Computed values

AuO₂Sr in C2/m, no. 12, ε_[010] = -0.5%, uniaxial by evGW@r2SCAN => computed smallest valence-to-conduction band gap at the same k-point 3.994 eV
O₄UY in I4₁/amd, no. 141 by HSE06 => magnetic moment per atom 0.2 Bohr magnetons per atom
CrMoN₄V₂ in P6̄m2, no. 187 by MACE-MPA-0 (machine-learned potential) => G_VRH 117.8 GPa, Young's modulus (Voigt–Reuss–Hill average) 310.2 GPa, elastic stiffness constant C11 437.5 GPa, elastic stiffness constant C12 188.9 GPa, elastic stiffness constant C13 198.5 GPa, elastic stiffness constant C33 486.1 GPa
PbCdSn2Se4 in P-1 by PET-MAD-S 1.6 (machine-learned potential) => G_VRH 23.91 GPa, Young's modulus (Voigt–Reuss–Hill average) 62.20 GPa, maximum phonon frequency at Γ (simulation cell) 149.2 cm-1, energy relative to the P2/m ordering -7.093 meV atom⁻¹, ν_VRH 0.301, polycrystalline longitudinal sound velocity 3.521 km s⁻¹
La3Te4 in I-43d, +2% uniaxial strain along [110], other dimensions held by r2SCAN => mean nearest-neighbour (NN) spacing 3.281 Å, minimum first-shell coordination distance d_min of Te 3.274 Å, maximum distance from Te to its first-shell neighbors 3.750 Å
C₂GeHf₄Zn in P6̄m2, no. 187 by HSE06 => computed energy gap 0.0 eV
Mn2CuCoSe4 in P-42m by mBEEF (remark: doubtful: it includes the strain energy of another functional's geometry) => ΔHf -0.3 eV atom⁻¹
HgSnZr₂ in P4/mmm, no. 123 by WC => density of states N(E) averaged over approximately EF ± 0.2 eV 0.759 states/eV per atom, average electron speed at the Fermi level 4.060 10⁵ m/s
ZnGeSe in P3m1 by PBEsol => ΔHf -0.1 eV atom⁻¹
O₅Sn₂Te in P4̄2₁c, no. 114 by MS-B86bl (remark: doubtful: it includes the strain energy of another functional's geometry) => ΔHf -0.9 eV atom⁻¹
CsIF6 in R-3 by HSE06 => mean atomic volume 20 Å³/atom
Fe2Co3Cu3 in P-4m2, +2% uniaxial strain along [110] by EAM (force field) => strain-induced change in total energy 1.514 meV atom⁻¹, uniaxial stress (+ tensile, − compressive) 1.850 GPa
Sn4Zn4Te3Se5 in Cmm2, Cmm2 order with 42% unlike pairs by vdW-DF (remark: doubtful: it includes the strain energy of another functional's geometry) => configurational energy relative to the ordered Cmm2 structure containing 58% unlike pairs 0.856 meV atom⁻¹
H4MnO2F2 in C2/m by MS-PBEl => computed energy gap 2.8 eV
Ta3WAl12 in Immm, +1% biaxial strain in the (001) plane by mBEEF => density of states N(E) averaged over approximately EF ± 0.4 eV 0.278 states/eV per atom
BMg₂Pt₄ in Cmmm, no. 65, -1% biaxial strain parallel to (001) by HSE06 (remark: doubtful: differences from other cells or methods may come from unequal k-meshes, smearings or other settings) => density of states N(E) averaged over approximately EF ± 0.2 eV 0.223 states/eV per atom
MoNbW in C2/m, no. 12, P = 16 GPa by r2SCAN => mean atomic volume 16 Å³/atom
Al₁₁Cr₄ in P1̄, no. 2 by TM => density of states N(E) averaged over approximately EF ± 0.4 eV 0.480 states/eV per atom, spin polarization near EF -27.61 %, maximum spin magnetic moment on a single atom 1.713 Bohr magnetons
Al₄CuIr₃ in Pmmm, no. 47 by MS-PBEl => computed energy gap 0.0 eV
Ca₂S₃Te₂Zn₃ in R3m, no. 160 by HSE06 => mean atomic volume 28 Å³/atom
OS₂Sc₂ in P4/nmm, no. 129 by HSE06+D3(BJ) => compression modulus 103 GPa
BaPbF₆ (barium hexafluoroplumbate) in R3̄, no. 148 by MN15-L => computed smallest valence-to-conduction band gap at the same k-point 4.343 eV
CoCuIrSn in F4̄3m, no. 216 by PBEsol => ΔHf 0.0 eV atom⁻¹
As₂PbSi in I4̄2d, no. 122 by MS1 => ΔHf 0.1 eV atom⁻¹
V4InAlC2 in P-6m2 by SOGGA => mean atomic volume 12 Å³/atom
GeLi₂RaSe₄ in I4̄2m, no. 121, ε_[100] = -0.8%, uniaxial by HSE06 => c-axis length 8.676 Å, density 4.888 g/cm3, mean nearest-neighbour (NN) spacing 2.554 Å, minimum first-shell coordination distance d_min of Ra 3.357 Å, maximum distance from Ra to its first-shell neighbors 3.510 Å, mean ε_trans 0.272 %
Bi-IV in Cmce, -3% uniaxial strain along [010] by HSE06 (remark: doubtful) => strain-induced change in total energy 3.763 meV atom⁻¹
Br₅ClCs₂Sn in I4mm, no. 107 by PET-MAD-S 1.6 (machine-learned potential) => G_VRH 6.41 GPa, Young's modulus (Voigt–Reuss–Hill average) 16.17 GPa, elastic stiffness constant C11 21.41 GPa, elastic stiffness constant C12 4.47 GPa, elastic stiffness constant C13 7.95 GPa, elastic stiffness constant C33 18.02 GPa
WMo2 in P-1 by r2SCAN => unit cell dimension a 2.739 Å, b-axis lattice constant 5.245 Å, c-axis length 6.884 Å, density 13.17 g/cm3, mean nearest-neighbour (NN) spacing 2.735 Å, minimum first-shell coordination distance d_min of Mo 2.735 Å
Cr₂Mo₄Nb₃ in P3̄m1, no. 164, using the Nb₃W₂Mo₄ cell parameters by PBEsol => compression modulus 185 GPa
In₆Mg₂N in Fm3̄m, no. 225 by WC (remark: doubtful: it includes the strain energy of another functional's geometry) => ΔHf 0.2 eV atom⁻¹
Ca₄Mn₃Zn in Pmm2, no. 25 by BEEF-vdW => magnetic moment per atom 1.3 Bohr magnetons per atom